We ran PET-OMAD-S (machine-learned potential) on Mg3Zn2CdS3Se3 (P31m) (-1.2% uniaxial strain along [0001]) and found that its E_strain is 0.741 meV atom⁻¹ and its uniaxial stress (tension positive) is -0.802 GPa. We ran SevenNet-l3i5 (machine-learned potential) on Sr2AsF (P4/mmm) (-2% biaxial strain in the (001) plane) and found that its E_strain is 7.319 meV atom⁻¹ and its average in-plane stress (tensile positive) is -2.298 GPa. We ran PET-OMat-S (machine-learned potential) on ScGaN2 (P4/mmm) (+1.5% biaxial strain in the (001) plane) and found that its E_strain is 5.081 meV atom⁻¹ and its average in-plane stress (tensile positive) is 4.818 GPa. We ran PET-OMat-S (machine-learned potential) on 21R-SiC (R3m) (-1.6% biaxial strain in the (0001) plane) and found that its E_strain is 10.09 meV atom⁻¹ and its average in-plane stress (tensile positive) is -9.924 GPa. We ran PET-OMAD-S (machine-learned potential) on Hf2TiWSi8 (C222) (+3.38% shear strain between [001] and [100]) and found that its E_strain is 5.098 meV atom⁻¹ and its shear stress τ is 3.345 GPa. We ran DFT-PBE on LiLaPbP2 (Pmmm) (-0.75% biaxial strain in the (001) plane) (remark: doubtful) and found that its E_strain is 1.139 meV atom⁻¹. We ran DFT-PBE on Ba2SrTi3O9 (Cm) (+1% biaxial strain in the (001) plane, other dimensions held) and found that its E_strain is 1.790 meV atom⁻¹ and its average in-plane stress (tensile positive) is 2.543 GPa. When a two-dimensional (2D) nanosheet of Ni2PClBr2 (-3% uniaxial strain in its plane, at right angles to a shortest lattice vector) is calculated with DFT-PBEsol (remark: doubtful), the E_strain is 5.682 meV atom⁻¹. When lithium formate monohydrate (LiCH3O3) (-1.5% biaxial strain in the (001) plane, other dimensions held) is calculated with MACE-MPA-0+D3(BJ) (machine-learned potential), the E_strain is 0.653 meV atom⁻¹ and the average in-plane stress (tensile positive) is -0.716 GPa. We ran DFT-PBEsol on Sr2ZrSnO6 (I4/m) (+0.75% biaxial strain in the (100) plane) and found that its E_strain is 1.297 meV atom⁻¹ and its average in-plane stress (tensile positive) is 2.260 GPa. We ran DFT-r2SCAN on beta-PbF2 (+4.5% shear strain between [110] and [001]) and found that its E_strain is 2.513 meV atom⁻¹ and its shear stress τ is 1.035 GPa. We ran PET-OMat-S (machine-learned potential) on MgZn3O4 (Amm2) (-2.4% uniaxial strain along [010]) and found that its E_strain is 2.733 meV atom⁻¹ and its uniaxial stress (tension positive) is -2.972 GPa. We ran SevenNet-0 (machine-learned potential) on Mg4SnSiO8 (F-43m) (-0.8% biaxial strain in the (001) plane) and found that its E_strain is 0.949 meV atom⁻¹ and its average in-plane stress (tensile positive) is -1.805 GPa. When rutile TiO2 (P42/mnm) (+3% biaxial strain in the (100) plane) is calculated with rigid-ion Morse (force field), the E_strain is 22.77 meV atom⁻¹ and the average in-plane stress (tensile positive) is 11.19 GPa. We ran PET-MAD-S 1.6 (machine-learned potential) on Nb4CN3 (P-3m1) (-2.4% biaxial strain in the (11-20) plane) and found that its E_strain is 23.12 meV atom⁻¹ and its average in-plane stress (tensile positive) is -14.51 GPa. When CdZnO2 (P3m1) (-1.5% biaxial strain in the (0001) plane) is calculated with DFT-PBEsol, the E_strain is 3.020 meV atom⁻¹ and the average in-plane stress (tensile positive) is -2.195 GPa.